Simulation summary

Formula, Space group, Case, Method, Remark, Surface energy [J/m²]
VRu3Si2, P4/mmm, "(110) surface, 8.2 Å film", DFT-r2SCAN, doubtful: it includes the strain energy of another functional's geometry, 2.0
AuSn5P4(100) slab, I4/mmm, 7.8 Å film, rev-vdW-DF2, doubtful: it includes the strain energy of another functional's geometry, 0.6
MgGa2Te4(101) slab, I-42m, 16.1 Å film, DFT-r2SCAN, -, 0.3
CoV(10-10) slab, P63/mmc, 4.1 Å film, MEAM (force field), -, 2.4
InGaAl2O6(100) slab, C2/c, 8.0 Å film, r2SCAN+D3(BJ)-ATM, -, 0.6
YS2(010) slab, C2/m, 8.5 Å film, DFT (LDA), doubtful: it includes the strain energy of another functional's geometry, 0.9
Sr2PdAuIn4(010) slab, Amm2, 6.8 Å film, r2SCAN+SOC, doubtful: it includes the strain energy of another functional's geometry, 0.9
Y3C(11-20) slab, R-3m, 3.5 Å film, r2SCAN+SOC, -, 1.1